Computed values

bixbyite In$_2$O$_3$ (space group Ia-3), point defect Ba$_\text{In}$, In site with S$_6$ symmetry, charge state -1, free-carrier scattering neglected, defect concentration 1 × 10²⁰ cm⁻³ by HSE06 (partly with r²SCAN force constants) + T-matrix and Boltzmann transport (remark: the same calculation in r2SCAN missed its lab check on dopants that give free carriers; the defect's scattering is probably a little low; rough, as an atom is too loosely held to be harmonic) → phonon thermal conductivity at 300 K with mean free paths limited to 20 nm by boundary scattering 3.41 W/mK, phonon thermal conductivity at 300 K with mean free paths limited to 100 nm by boundary scattering 5.29 W/mK, phonon thermal conductivity at 300 K with mean free paths limited to 1000 nm by boundary scattering 8.24 W/mK
monoclinic HfO2 (space group P21/c), Ni on Hf's site, charge -2, 2 unpaired electrons, no free-carrier scattering, averaged over directions by HSE06 (partly with r²SCAN force constants) + T-matrix and Boltzmann transport (remark: the same calculation in r2SCAN missed its lab check on dopants that give free carriers; the defect's scattering is probably a little low; leaves out scattering by the defect's spin or reorientation; the host's anharmonic force constants fit less well than usual) → lattice thermal conductivity κ$_L$ (300 K, 1e17 defects/cm³) 13.1 W/mK, lattice thermal conductivity (LTC) with 1 × 10^18 defects/cm^3 at T = 300 K 13.0 W/mK, phonon thermal conductivity at 300 K and a defect density of 1 × 10¹⁹ cm⁻³ 12.8 W/mK, κ$_L$ at 300 K with 1 × 10²⁰ defects/cm³ 11.2 W/mK, phononic thermal conductivity at 300 K with 1 × 10²¹ defects per cubic centimetre 6.43 W/mK
cubic ZnTe, point defect O$_\text{Te}$, 1×10²⁰ cm⁻³ neutral defects, O displaced from the lattice site after relaxation by PBEsol (partly with r²SCAN force constants) + T-matrix and Boltzmann transport (remark: the same calculation in r2SCAN missed its lab check) → phonon thermal conductivity at 300 K with the defect's mass mismatch but unchanged force constants 17.2 W/mK, lattice thermal conductivity κ$_L$ at 300 K including only the force-constant perturbation of the defect 7.27 W/mK
α-Ga2O3 (space group R-3c), W on Ga's site, charge +3, no free-carrier scattering, averaged over directions by PBEsol (partly with r²SCAN force constants) + T-matrix and Boltzmann transport (remark: the same calculation in r2SCAN missed its lab check on dopants that give free carriers; the defect's scattering is probably a little low) → lattice thermal conductivity κ$_L$ (300 K, 1e17 defects/cm³) 15.2 W/mK, lattice thermal conductivity (LTC) with 1 × 10^18 defects/cm^3 at T = 300 K 15.2 W/mK, phonon thermal conductivity at 300 K and a defect density of 1 × 10¹⁹ cm⁻³ 14.6 W/mK, κ$_L$ at 300 K with 1 × 10²⁰ defects/cm³ 11.5 W/mK, phononic thermal conductivity at 300 K with 1 × 10²¹ defects per cubic centimetre 5.99 W/mK
4H-SiC, point defect N$_\text{i}$, polytype 4H, defect charge -1, defect conc. 1E20/cm3, excl. free-carrier scattering, directional avg. by r²SCAN + T-matrix and Boltzmann transport (remark: this method missed its lab check on dopants that give free carriers; the defect's scattering is probably a little low) → phonon thermal conductivity at 300 K with mean free paths limited to 20 nm by boundary scattering 25.1 W/mK, phonon thermal conductivity at 300 K with mean free paths limited to 100 nm by boundary scattering 53.3 W/mK, phonon thermal conductivity at 300 K with mean free paths limited to 1000 nm by boundary scattering 92.5 W/mK
wurtzite GaN (space group P63mc), interstitial Ta, charge +3, no free-carrier scattering, 1e20 defects/cm³ by PBEsol (partly with r²SCAN force constants) + T-matrix and Boltzmann transport (remark: the same calculation in r2SCAN missed its lab check on dopants that give free carriers; the defect's scattering is probably a little low; rough, as a distortion around the defect is nearly unstable) → 300 K lattice thermal conductivity k$_{⊥c}$ 42.9 W/mK, κ$_L$ ∥ c at 300 K 36.9 W/mK
wurtzite AlN (space group P63mc), interstitial Mg, neutral, 1e20 defects/cm³, averaged over directions by r²SCAN + T-matrix and Boltzmann transport (remark: this method missed its lab check) → phonon thermal conductivity at 300 K with mean free paths limited to 20 nm by boundary scattering 22.9 W/mK, phonon thermal conductivity at 300 K with mean free paths limited to 100 nm by boundary scattering 41.1 W/mK, phonon thermal conductivity at 300 K with mean free paths limited to 1000 nm by boundary scattering 67.6 W/mK
alpha-Al2O3 (space group R-3c), As on O's site, neutral, 1 unpaired electron, 1e20 defects/cm³, averaged over directions by r²SCAN + T-matrix and Boltzmann transport (remark: this method missed its lab check; leaves out scattering by the defect's spin or reorientation) → phonon thermal conductivity at 300 K with mean free paths limited to 20 nm by boundary scattering 10.0 W/mK, phonon thermal conductivity at 300 K with mean free paths limited to 100 nm by boundary scattering 14.9 W/mK, phonon thermal conductivity at 300 K with mean free paths limited to 1000 nm by boundary scattering 21.2 W/mK